Simulation summary

Formula & Symmetry & Case & Theory & Remark & Result \\
\hline
tetragonal (P42/nmc) HfO2 & - & clamped to the polar phase's (001) plane at -1% biaxial strain, in its own lowest orientation & DFT (LDA) & not checked against measurements & calculated electronic band gap 4.4 eV \\
amorphous In-Ga-Zn-O (In:Ga:Zn = 4:1:1) & - & H atom (neighbours In at 1.80 Å (which has 4 O), In at 2.36 Å (5 O); nearest O at 2.52 and 2.80 Å) at an O vacancy holding one H (charge +1; as H on metal; the missing O was bonded to 2 In, 1 Ga and 1 Zn; nearest metals In at 2.1 Å, Ga at 2.1 Å, In at 2.2 Å, Zn at 2.4 Å and Zn at 3.4 Å) & LAK on r²SCAN geometries & such values missed their lab check, which had only other elements; a learned potential made the glass & ²H quadrupolar coupling constant (C_Q) 0.052 MHz; electric-field-gradient (EFG) asymmetry η 0.10 \\
CoSi (cobalt monosilicide) & P2₁3, No. 198 & N interstitial defect & PBEsol + defect scattering theory & not checked against measurements; only the initial slope, as a whole at.% may add far less; it's magnetic in only some functionals; may not be converged with the cell's size & dilute-limit defect resistivity per at.% 1110 μΩ cm per at.% \\
Mo(110) (clean surface) & - & thiophene adsorbed, 1.12 nm² surface unit cell & transition-state theory on optB88-vdW//r²SCAN+rVV10 & not checked against measurements & activation energy of non-dissociative desorption at 250 °C (Arrhenius) 2.46 eV; base-10 logarithm of the rate constant for desorption of the intact molecule in s⁻¹ at 150 °C -11.6; base-10 logarithm of the rate constant for desorption of the intact molecule in s⁻¹ at 250 °C -5.9; base-10 logarithm of the rate constant for desorption of the intact molecule in s⁻¹ at 350 °C -2.2; base-10 logarithm of the rate constant for desorption of the intact molecule in s⁻¹ at 450 °C 0.6 \\
PdSi & Pnma & antisite disorder, long-range order parameter 0.75, where 1 is ordered and 0 random, atoms at rest, averaged over directions & LDA + Kubo-Greenwood on PBEsol geometries & not checked against measurements; a cell changed shape, which a film might not allow & electrical resistivity in the T → 0 limit 142 μΩ·cm \\
Pca2₁ Hf₀.₅Zr₀.₅O₂ with 3.12% Ca on cation sites, compensated by vacancies on 1.56% of O sites & - & (111) layer under equibiaxial strain of +1%, one Zr₁₆Hf₁₅CaO₆₃ special quasi-random cell, domain-wall-free switching through Pbcm with oxygen displaced across the cation layers & DFT (LDA) & not checked against measurements & energy barrier for polarization reversal 155.7 meV per formula unit; energy of the switched state referenced to the as-built state, dopants staying on the same sites 0.1 meV per formula unit; P_s along c (ΔP/2) 67.0 μC/cm² \\
free-standing (101) slab of tetragonal (P42/nmc) ZrO₂ with 5 cation layers & - & reference cell for hkl: 3.6 × 3.6 × 5.2 Å, adsorbate loading per face: 4 H₂O per 45 Å² & one-shot HSE06 on r²SCAN+rVV10 orbitals and geometries & not checked against measurements; sensitive to the arrangement of H; the k-mesh can miss a band edge & electron affinity from the bulk CBM, averaged over both surfaces 0.80 eV \\
wurtzite AlN with Gd on 33.3% of the cation sites & - & (0001) film at 0% biaxial strain, one quasi-random Al32Gd16N48 cell & HSE06 on r²SCAN+rVV10 geometries & this method missed its lab check; 4f levels left out & calculated electronic band gap (counting any defect levels) 3.7 eV \\
bare Co(0001) slab & - & C atom (in C4H4S; bonded to H, C and S, and to Co of the surface) of reacted thiophene (rearranged), surface coverage 1.19 nm⁻² & r²SCAN ΔSCF on r²SCAN+rVV10 geometries & not checked against measurements; other products may be lower & core-level C 1s binding-energy shift (relative to C bonded to H, C and S in gaseous thiophene, after adding the adsorbate-free surface's work function) -1.57 eV; initial-state part of the C 1s shift (relative to C bonded to H, C and S in gaseous thiophene, after adding the adsorbate-free surface's work function) 1.63 eV; final-state (screening) part of the C 1s shift (relative to C bonded to H, C and S in gaseous thiophene, after adding the adsorbate-free surface's work function) -3.20 eV \\
Br-loss channel forming CH₂Cl⁻ in DEA to gaseous CH₂ClBr & - & - & r²SCAN-D4//ωB97X-D3(BJ) & not checked against measurements & 0 K thermochemical limit for the reaction 2.13 eV \\
InGaZnO₄ (IGZO) & P2/m, No. 10 & Zn-N pair (Zn_Ga–N_O), Ga and Zn ordered in rows, charge +3, C1 symmetry, local vibrational mode: the 3rd highest of 3, mostly of atoms other than the defect's N & HSE06 at r²SCAN's lattice & its lab check passed, but had no case like this; may lie within the host's longitudinal optical band & harmonic frequency 760 cm-1 \\
bare TiN(100) & - & ordered monolayer of the amine C8H19N (R-NH2 → RNH2*, R = octyl) & BEEF-vdW on rev-vdW-DF2 geometries & not checked against measurements; a small difference, which magnifies errors & reaction energy ΔE_r per molecule inserted into the monolayer (from 3.20 to 3.74 molecules/nm², negative if downhill) 0.6 eV; reaction energy ΔE_r per molecule inserted into the monolayer (from 3.74 to 4.48 molecules/nm², negative if downhill) -1.9 eV \\
tetragonal (P42/nmc) HfO2 with La on 12.5% of the cation sites and Ta on 12.5% of the cation sites & - & stress-free, one quasi-random Hf24La4Ta4O64 cell & HSE06 on r²SCAN+rVV10 geometries & the same calculation in r2SCAN+rVV10 missed its lab check; the polar phase is strongly distorted; the tetragonal cell is distorted, and is tetragonal only on average & ΔE vs. Pca2_1 6.6 meV per formula unit \\
W₂N (ditungsten nitride) & I4₁/amd, No. 141 & random substitution of nitrogen by chlorine, concentration 36% on the nitrogen sublattice, 12.0 per 100 sites overall, frozen ions, orientationally averaged & LDA + Kubo-Greenwood on PBEsol geometries & not checked against measurements; the lattice partly rebuilt itself on relaxing; a cell changed shape, which a film might not allow; not fully relaxed & electrical resistivity in the T → 0 limit 184 μΩ·cm; residual resistivity per unit defect concentration 15 μΩ cm per % of sites \\
hexagonal lanthanum oxide & - & O-H pair (Oᵢ–Hᵢ), charge 0, spin 1/2, about Cs symmetry, nucleus: La with 7 O at 2.32 to 2.68 Å, 2.32 Å from the atom with the most spin & PBEsol on HSE06 geometries & this charge is never the stable one; the isotropic part lacks core polarization & isotropic hyperfine constant a_iso of ¹³⁹La 152 MHz; anisotropic ¹³⁹La hyperfine coupling constant b (A∥ = a + 2b) 22.5 MHz \\
elementary step Al(N(CH₃)₂)3* + TaF₅* → Al(N(CH₃)₂)3F* + TaF₄* over Al₃Ta(110) with Al termination & - & - & harmonic transition-state theory on r²SCAN+rVV10//rev-vdW-DF2 & the same calculation in rev-vdW-DF2 missed its lab check on barriers; the barrier may be too low, as DFT didn't follow the whole path & log10 of the forward reaction rate per site in s⁻¹ at unit coverages and 200 °C 4.0; log10 of the forward reaction rate per site in s⁻¹ at unit coverages and 300 °C 5.7; log10 of the forward reaction rate per site in s⁻¹ at unit coverages and 400 °C 6.8; lg(k_rev/s⁻¹) at 300 °C, site-normalised, unit coverages 6.9 \\